DFT results

zinc blende CdSe (space group F-43m, no. 216), +3% uniaxial strain along [001], other dimensions held by DFT (PBE) -> wavenumber of the lowest-lying optical phonon at the Brillouin zone centre (negative if imaginary) 147.0 cm^-1
SrSm (space group R-3m) by MACE-MPA-0 (machine-learned potential) -> wavenumber of the lowest-lying optical phonon at the Brillouin zone centre (negative if imaginary) 22.58 cm^-1
MgCu2 Laves phase by PET-MAD-S 1.6 (machine-learned potential) -> wavenumber of the lowest-lying optical phonon at the Brillouin zone centre (negative if imaginary) 106.0 cm^-1
Ag2AuSn (space group F-43m, no. 216) by PET-MAD-S 1.6 (machine-learned potential) -> wavenumber of the lowest-lying optical phonon at the Brillouin zone centre (negative if imaginary) 63.13 cm^-1